Computed values

HSE06 run on (110) CsCl-type TcV surface, 4.2 Å thick film finished: density of states within about 0.2 eV of the Fermi energy = 0.588 states/eV per atom
r2SCAN run on Y2La2O (space group #123) finished: cell length a = 5.406 angstrom, c = 4.618 angstrom
rVV10 run on LiCrBr4 (space group P2/m), sheet, 1 layer finished: electron band mass = 1.14 m_0
r2SCAN run on Nb3Be2 (space group #127) finished: density of states within about 0.4 eV of the Fermi energy = 0.898 states/eV per atom
PBEsol run on tetragonal sodium tetrahydridoborate (space group #137) finished: theoretical maximum bandgap in the neighbourhood of the Fermi energy = 5.980 eV, theoretical electronic gap between occupied and empty levels = 5.980 eV
LDA run on MnCdBr4 (space group #166), neutral Cd monovacancy (VCd), 24-atom simulation cell (remark: doubtful: the moment doesn't fit the electron count, so bands are partly filled on this k-mesh) finished: net magnetic moment of the simulation cell (spin only) = 19.44 μB, maximum local spin moment = 4.271 μB
LDA run on WRuIr2O8 (space group Cmm2), neutral H interstitial, 24-atom cell finished: density of states within about 0.4 eV of the Fermi energy = 0.461 states/eV per atom
PBEsol run on AlPt3Y2Si4 (space group #115), Y-site Lu (LuY), 1/8 substitution finished: density of states within about 0.4 eV of the Fermi energy = 0.273 states/eV per atom
r2SCAN run on CaKSbI6 (space group #149) finished: atomic volume = 46.1 Å^3/atom
BLYP run on (10-10) ZnCuHf surface (space group #189), 17.5 Å thick film finished: density of states within about 0.2 eV of the Fermi energy = 0.799 states/eV per atom
MACE-MPA-0 (machine-learned potential) run on (11-20) Cd3MgS3Se surface (space group #156), 10.4 Å thick film finished: surface energy γ = 0.31 J m⁻²
PBEsol+DMFT run on InPd2BaGe (space group #129) finished: largest paramagnetic-state d-shell local moment at long times = 0.017 μB, largest instantaneous d-shell magnetic moment = 0.702 μB, quasiparticle mass renormalization = 1.006
HSE06 run on ZrPo (space group P63/mmc), (10-10) surface, 9.8 Å film finished: density of states within about 0.2 eV of the Fermi energy = 0.447 states/eV per atom
PBEsol run on (100) Pd6LaTe2 surface (space group #107), 4.1 Å thick film finished: workfunction = 4.08 eV
PBEsol run on TiRu2Ni3Al4 (space group P4mm), (110) surface, 8.4 Å film finished: workfunction = 4.68 eV
LDA run on Sc5Sb4S (space group #139) finished: density of states within about 0.2 eV of the Fermi energy = 0.295 states/eV per atom